Simulation summary

Formula  Symmetry  System  Method  E_surf [J m-2]
Cu2MgIn2S5  No. 8  (010) facet  DFT (r2SCAN)  0.6